Simulation summary

Calculations on a single Nb adatom at a close-packed step of Pt(100) with r2SCAN+rVV10 (remark: the adatom is metastable, as it's lower once it enters or rearranges the surface) yield a shortest distance to an Pt atom at the bottom of the step of 2.49 angstrom, a Bader partial charge at the base of the step of 1.56 e and an absolute Hirshfeld spin moment at the foot of the step of 0.00 μB.